compound  space group  method  remark  electron effective mass [m0]
MoSeTe  No. 187  revPBE  -  0.71
Ga₂Mg₂O₅  No. 11  DFT-r2SCAN  -  0.35
Mo₂WS₄Se₂  No. 156  GFN1-xTB (tight binding)  doubtful: it relaxed to a cell whose proportions differ from the given one's by over 8%  0.84
TiHfSr₂O₆  No. 25  DFT-PBEsol  -  1.48